{"formula": "La₄InGa₂(101̄1) surface", "sg": "R3̄m", "case": "4.5 Å film", "xc": "r2SCAN+SOC", "density of states within about 0.2 eV of the Fermi level [states/eV per atom]": 1.147}
{"formula": "Sc₅In₂Al(100) surface", "sg": "I4/mmm", "case": "8.9 Å film", "xc": "HISS", "density of states within about 0.2 eV of the Fermi level [states/eV per atom]": 0.774}